Simulation summary

At the ωB97M-V//PBE0-D3(BJ) level, the gas-phase reaction AsEt3 + NH3 → AsEt2(NH2) + C2H6 (remark: not checked against measurements; the barrier from the reactants' complex may be much higher) shows an enthalpy of activation, ΔH‡, at T = 298 K for a single step, with separated reactants as the zero of enthalpy of 259.1 kJ mol⁻¹, a Δ‡G (one step, 298 K, 1 bar, from separated reactants) of 304 kJ mol⁻¹, a Δ‡G (one step, 500 K, 1 bar, from separated reactants) of 334 kJ mol⁻¹ and a Δ‡G (one step, 700 K, 1 bar, from separated reactants) of 363 kJ mol⁻¹.
At the PBE0-D3(BJ)//ωB97M-V level, the gas-phase reaction WO2(OtBu)2 → WO2(OH)(OtBu) + Me2C=CH2 (remark: not checked against measurements) shows an enthalpy of activation at 298 K (one step) of 172.0 kJ mol⁻¹.
According to ωB97M(2)//PBE0-D3(BJ), the gas-phase reaction RuCp2 + H2 → RuCpH + CpH (remark: not checked against measurements; the saddle lies below the separated products; oxidative addition wasn't searched) has an enthalpy of activation, ΔH‡, at T = 298 K for a single step, with separated reactants as the zero of enthalpy of 211.2 kJ mol⁻¹.
According to PW6B95-D3(BJ)//ωB97X-D3(BJ), the gas-phase reaction MoO2Br2 + SiH3OH → MoO2(OSiH3)Br + HBr (second reactant: a molecular model of a lone silanol, in its smallest model; surface modeled: silica) (remark: not checked against measurements) has a ΔH‡(298 K) relative to separated reactants on the singlet surface of 40.3 kJ mol⁻¹.
At the ωB97M(2)//PBE0-D3(BJ) level, the gas-phase reaction TiCp2Me2 + SiH4 → TiCp2HMe + SiH3Me (remark: not checked against measurements) shows an enthalpy of activation, ΔH‡, at T = 298 K for a single step, with separated reactants as the zero of enthalpy of 107.8 kJ mol⁻¹.
According to PBE0-D3(BJ)//ωB97X-D3(BJ), the reaction Al(C₂H₅)₃(g) + Si₂H₆(g) → Al(C₂H₅)₂(SiH₃)(g) + SiH₃CH₂CH₃(g) (remark: not checked against measurements) has a ΔH‡(298 K) relative to separated reactants on the singlet surface of 95.5 kJ mol⁻¹.
At the PBE0-D3(BJ) level, the gas-phase reaction ZrCl3(NEt2) → ZrHCl3 + EtN=CHMe (remark: not checked against measurements; the saddle lies below the separated products) shows an enthalpy of activation at 298 K (one step) of 169.4 kJ mol⁻¹ and an entropy of activation at 298 K and 1 bar (one step) of -13 J/(mol K).
At the PW6B95-D3(BJ)//ωB97X-D3(BJ) level, the gas-phase abstraction ZnCl2 + SiH3 → ZnCl + SiH3Cl (remark: the same calculation in ωB97M-V missed its lab check on activation energies) shows a ΔH‡(298 K) relative to separated reactants on the doublet surface of -3.4 kJ mol⁻¹.
At the PBE0-D3(BJ)//ωB97X-D3(BJ) level, the gas-phase insertion Si(CH3)3(N(CH3)2) + SiH2 → CH3N(CH3)Si(CH3)2SiH2CH3 (remark: the same calculation in ωB97M-V missed its lab check on activation energies) shows a ΔH‡(298 K) relative to separated reactants on the singlet surface of -0.7 kJ mol⁻¹.
At the ωB97M-V//ωB97X-D3(BJ) level, the gas-phase reaction Hf(N(CH3)2)3Cp + SiH3OH → Hf(N(CH3)2)2(OSiH3)Cp + HN(CH3)2 (second reactant: a molecular model of a lone silanol, in its smallest model; surface modeled: silica) (remark: not checked against measurements) shows a ΔH‡(298 K) relative to separated reactants on the singlet surface of -31.3 kJ mol⁻¹.
According to ωB97M-V//ωB97X-D3(BJ), the gas-phase protolysis Ni(CH2CHCH2)Cp + HI → Ni(CH2CHCH2)I + CpH (remark: this method missed its lab check on activation energies) has a ΔH‡(298 K) relative to separated reactants on the singlet surface of 47.6 kJ mol⁻¹.
At the ωB97M-V//ωB97X-D3(BJ) level, the gas-phase reaction MoOF4 + Si(NH2)(OSiH3)3 → MoO(NHSi(OSiH3)3)F3 + HF (second reactant: a molecular model of an amino group on oxide; surface modeled: silicon oxynitride) (remark: not checked against measurements) shows a ΔH‡(298 K) relative to separated reactants on the singlet surface of 19.4 kJ mol⁻¹.
According to r²SCAN-D4//PBE0-D3(BJ), the gas-phase reaction Ga(nBu)Cl2 → GaHCl2 + C4H8 (C4H8: 1-butene) (remark: the same calculation in ωB97M-V missed its lab check) has an enthalpy of activation at 298 K (one step) of 162.1 kJ mol⁻¹.
According to ωB97M-V//ωB97X-D3(BJ), the ligand redistribution HfF₄(g) + SiH₂Cl₂(g) → HfClF₃(g) + SiH₂ClF(g) (remark: not checked against measurements) has a ΔH‡(298 K) relative to separated reactants on the singlet surface of 23.5 kJ mol⁻¹.
At the CCSD(T)//PBE0-D3(BJ) level, the gas-phase reaction GaMe3 + H2O → GaMe2(OH) + CH4 (remark: not checked against measurements; the barrier from the reactants' complex may be much higher) shows an enthalpy of activation, ΔH‡, at T = 298 K for a single step, with separated reactants as the zero of enthalpy of 49.5 kJ mol⁻¹.
According to r²SCAN-D4//ωB97X-D3(BJ), the gas-phase oxidative addition of HCl to RhH(CO)₃ to form RhH₂Cl(CO)₃ (remark: the same calculation in ωB97M-V missed its lab check on activation energies) has a ΔH‡(298 K) relative to separated reactants on the singlet surface of 27.4 kJ mol⁻¹.
At the rev-vdW-DF2//PBE0-D3(BJ) level, the gas-phase reaction Mo(acac)3 → Mo(acac)2(CH3) + CH3C(O)CHCO (acac: acetylacetonate) (remark: the same calculation in ωB97M-V missed its lab check on main-group barriers; the saddle lies below the separated products; a bond opens before this saddle, over an unknown barrier) shows an activation enthalpy at 298 K (one step) of 222.0 kJ mol⁻¹.
According to r²SCAN-D4//ωB97X-D3(BJ), the gas-phase addition MoOF4 + SiH2Cl2 → Mo(SiH2ClO)ClF4 (remark: not checked against measurements) has a ΔH‡(298 K) relative to separated reactants on the singlet surface of 93.8 kJ mol⁻¹.
According to CCSD(T)//ωB97X-D3(BJ), the abstraction reaction SiHCl₃ + SiCl₃ → SiHCl₂ + SiCl₄ in the gas phase (remark: the same calculation in ωB97M-V missed its lab check on activation energies) has a ΔH‡(298 K) relative to separated reactants on the doublet surface of 80.8 kJ mol⁻¹.
According to ωB97M-V//ωB97X-D3(BJ), the gas-phase ligand exchange Pt(MeCp)(CH3)3 + SiH3N(CH3)2 → Pt(N(CH3)2)(MeCp)(CH3)2 + SiH3CH3 (remark: not checked against measurements) has a ΔH‡(298 K) relative to separated reactants on the singlet surface of 178.6 kJ mol⁻¹.
According to r²SCAN-D4//PBE0-D3(BJ), the gas-phase reaction cyclo[CH(SiI3)CHCHCHCH] → cyclo[CHCHCHCHCHI] + SiI2 (remark: the same calculation in ωB97M-V missed its lab check on main-group barriers; the saddle lies below the separated products) has an activation enthalpy at 298 K (one step) of 228.4 kJ mol⁻¹.
According to r²SCAN-D4//PBE0-D3(BJ), the gas-phase reaction BiH2(NHtBu) → BiH2(NH2) + Me2C=CH2 (remark: not checked against measurements) has an enthalpy of activation at 298 K (one step) of 221.3 kJ mol⁻¹.
According to rev-vdW-DF2//PBE0-D3(BJ), the gas-phase reaction Mo(N(CH3)2)4 → Mo(CH3NCH2)(N(CH3)2)2 + HN(CH3)2 (remark: the same calculation in ωB97M-V missed its lab check on main-group barriers; the saddle lies below the separated products; the products need a change of spin) has an activation enthalpy at 298 K (one step) of 154.4 kJ mol⁻¹.
According to CCSD(T)//PBE0-D3(BJ), the gas-phase reaction SnCl4 + NH3 → SnCl3(NH2) + HCl (remark: not checked against measurements; the saddle lies below the separated products; the barrier from the reactants' complex may be much higher) has an enthalpy of activation, ΔH‡, at T = 298 K for a single step, with separated reactants as the zero of enthalpy of 62.3 kJ mol⁻¹.